Simulation summary

With r²SCAN, we obtain for Ag₁₀Pd₇Cu in P1̄ (near pair) a d_min(Cu–Cu) of 2.851 Å.
With r2SCAN+D3(BJ), we obtain for a neutral Sn vacancy (next to 3 S and 3 Se) in TiSnSSe3 in P3m1 (36-atom cell, from the pure elements) a formation energy E_f of 2.27 eV.
Calculations on the ordered MgS₀.₅Se₀.₅(100) surface in Pmmn (9.4-Å-thick slab) with GGA-PBEsol yield an E_vac − E_CBM of 3.82 eV.
Calculations on the point defect Pt(Ni) in Ni₂Co₃Fe₃ in R3̄m (12.5% Pt doping) with GGA-PBEsol yield a D(E) averaged from about 0.4 eV below to about 0.4 eV above E_F of 1.301 states/eV per atom, a spin polarisation near the Fermi level of -32.24 %, a total spin moment m_s of the cell of 53.48 Bohr magnetons and a max. atomic spin moment m_s of 2.591 Bohr magnetons.
With HSE, we obtain for the (010) surface of LiC2HO2 in P-1 (4.7 Å film) a theoretical energy gap of 4.57 eV.
Calculations on Au₄Pd₃Y in Immm with r2SCAN+SOC (remark: doubtful: it includes the strain energy of another functional's geometry) yield an E_f of -0.50 eV atom⁻¹.
With rVV10, we obtain for a nanosheet of Zr₂HfS₃Te₃ in P1 (thickness of 3 layers) a mean nearest-neighbour distance of 2.661 Å, a geometric thickness (center to center of the outermost atoms) of 16.98 Å and an average layer-to-layer distance of 6.524 Å.
Calculations on the point defect Liᵢ⁰ in Zn₂CdS₂Te in P3m1 (simulation box of 24 atoms) with HSE yield a theoretical largest eigenvalue gap in the neighborhood of the Fermi level of 1.083 eV and a theoretical occupied-unoccupied gap of 0.000 eV.
With r²SCAN, we obtain for the In₃RhIr₂Mg₃(101̄0) surface in P6̄2m (6.6-Å-thick slab) a surface formation energy of 1.39 J/m².
With RS-DDH, we obtain for YAgW2O8 in C2/m a theoretical largest eigenvalue gap in the neighborhood of the Fermi level of 5.069 eV and a theoretical occupied-unoccupied gap of 5.069 eV.
Calculations on Rh₃La₂MgGe₄ in P4̄m2 with r²SCAN yield a unit-cell edge length a of 4.318 Å and a lattice parameter c of 10.43 Å.
Calculations on NbAs₂ in C2/m with r2SCAN+SOC yield a theoretical occupied-unoccupied gap of 0.000 eV.
With HSE, we obtain for the point defect Li(Ga) (site 2 of 2) in GaPd₂Sr in C2/m (1 of 9 replaced) a D(E) averaged from about 0.4 eV below to about 0.4 eV above E_F of 0.329 states/eV per atom.
With HSE, we obtain for ordered Ta₀.₂₅Nb₀.₇₅W in Pmmm a D(E) averaged from about 0.4 eV below to about 0.4 eV above E_F of 0.629 states/eV per atom.
With HISS, we obtain for the Co₂Ge₃O₈(100) surface in C2/m (4.8-Å-thick slab) a net magnetic moment μ of 0.46 Bohr magnetons per atom.
Calculations on the (001) surface of TiPd2 in I4/mmm (8.6 Å film) with LDA yield a D(E) averaged from about 0.2 eV below to about 0.2 eV above E_F of 0.966 states/eV per atom.
With PET-OMat-S (machine-learned potential), we obtain for the point defect V(N)⁰ in Y₂NCl₃ in Pbcn (24-atom supercell, elemental reference states) a formation energy E_f of 4.35 eV.
With HSE, we obtain for the point defect V(Sr)⁰ (6-fold site) in HfSr₄O₆ in R3̄c (44-atom supercell, elemental reference states) (remark: doubtful: it includes the strain energy of another functional's geometry) a formation energy E_f of 7.73 eV.
Calculations on the point defect Sn(Cd) in B2 CdTm (1 of 16 replaced) with GGA-PBEsol yield a D(E) averaged from about 0.4 eV below to about 0.4 eV above E_F of 3.808 states/eV per atom, a spin polarisation near the Fermi level of -84.11 %, a total spin moment m_s of the cell of 20.71 Bohr magnetons and a max. atomic spin moment m_s of 1.299 Bohr magnetons.
With HSE, we obtain for NiTi₂ in Cmcm a theoretical energy gap of 0.00 eV.
With OFR2, we obtain for a neutral C interstitial in Pd3AgZn in C2/m (30-atom cell) a D(E) averaged from about 0.4 eV below to about 0.4 eV above E_F of 0.406 states/eV per atom.
Calculations on a nanosheet of PtS₂ in Pbca (layer number N = 1) with TPSS yield an E_vac − E_CBM of 3.58 eV.
Calculations on the InPt₂Ca₂(010) surface in C2/c (5.6-Å-thick slab) with GGA-PBEsol yield a D(E) averaged from about 0.2 eV below to about 0.2 eV above E_F of 0.434 states/eV per atom.
With PET-OMAD-S (machine-learned potential), we obtain for TaW5Mo4 in P4/mmm (remark: without LO-TO splitting) a top zone-centre optical mode of 260 cm^-1.